Computed values

[r2SCAN] melt-quenched amorphous InGaZnO4 (quench rate 270 K/ps), Ga atom (bonded to 4 O; 3.46 Å from the defect) at interstitial H (charge -1; as H on metal; nearest metals Zn at 1.7 Å, In at 1.9 Å, Ga at 2.9 Å, In at 3.1 Å and Ga at 3.5 Å) (remark: not checked against measurements; a learned potential made the glass; usually not the lowest form at this charge; includes a lasting rearrangement of the glass; without the cell's charged background, about 0.2 eV higher per unit of positive charge; with the core hole its sign may differ): initial-state contribution to the Ga 1s binding energy shift from the average over Ga atoms in the defect-free film = -0.09 eV, Ga 1s binding energy shift without final-state effects, relative to the same atom in the absence of the defect = -0.13 eV
[r2SCAN] Ga2O3 (amorphous), Ga atom (bonded to 4 O; 2.96 Å from the defect) at an O vacancy holding one H (charge +1; as H on metal; the missing O was bonded to 3 Ga; nearest metals Ga at 1.9 Å, Ga at 2.2 Å, Ga at 2.3 Å, Ga at 3.3 Å and Ga at 3.7 Å) (remark: not checked against measurements; a learned potential made the glass; without the cell's charged background, about 0.2 eV higher per unit of positive charge; with the core hole its sign may differ): initial-state contribution to the Ga 1s binding energy shift from the average over Ga atoms in the defect-free film = 0.05 eV, Ga 1s binding energy shift without final-state effects, relative to the same atom in the absence of the defect = 0.12 eV